Simulation summary

crystal, space group, case, theory, remark, result, measured
manganese(II) antimonate, P321, -, r2SCAN+U, -, ΔE_f -1.79 eV atom⁻¹, -
PtSc2, Pnma, (102) surface plane, r2SCAN, -, vacuum work function 3.02 eV, -
Re6Hf2Lu, R-3m, (0001) surface plane, r2SCAN, -, surface energy γ 2.83 J m⁻², -
Hf9C6Sb2, C2/m, -, r2SCAN, -, net magnetic moment μ 0.09 Bohr magnetons per atom, -
MgTm6S8, Fm-3m, -, r2SCAN, -, modulus of rigidity (G) 59 GPa; modulus of elasticity in tension 147 GPa, -
Ca4Fe14O25, R32, (11-20) surface, r2SCAN+U, may be polar, surface energy γ 1.23 J m⁻², -
MgSrB2O5, P21/c, -, HSE06, -, theoretical E_g (direct) 7.22 eV, -
Mo4Ti3Li3Si4N16, P2/m, -, r2SCAN, -, modulus of rigidity (G) 86 GPa; modulus of elasticity in tension 208 GPa, -
La2CsTe3, P-3m1, -, r2SCAN, -, modulus of rigidity (G) 18 GPa; modulus of elasticity in tension 45 GPa, -
wurtzite BeSe, P63mc, "(10-10) surface, against: CdTe", "HSE06, as a correction to r2SCAN+rVV10", -, ionization energy (HSE06) 6.38 eV; EA (HSE06) 2.26 eV, -
Ba3Nb2O9, Cm, -, r2SCAN, -, ρ_calc 5.45 g/cc; formation energy ΔE_cp relative to the most competing phases 71 meV atom⁻¹; energy of cohesion 6.09 eV atom⁻¹, -
magnesium selenide, Cmc21, -, r2SCAN, -, ρ_calc 3.35 g/cc; formation energy ΔE_cp relative to the most competing phases 38 meV atom⁻¹; energy of cohesion 3.55 eV atom⁻¹, MgSe (cubic): density = 4.2 g/cm³; MgSe (phase not stated): cohesive energy = 662 kJ/mol (heats of formation)
Al3CuSc2, R-3m, -, r2SCAN, -, K_0 100 GPa, -
alpha-MnC2O4·2H2O, -, -, r2SCAN+U+rVV10, -, theoretical E_g (direct) 2.57 eV, -
Pt4P, R-3m, (0001) surface plane, r2SCAN, -, surface energy γ 0.74 J m⁻², -
Zr2Sc3N4, R-3m, -, r2SCAN, -, average volume per atom 13.2 Å³/atom, -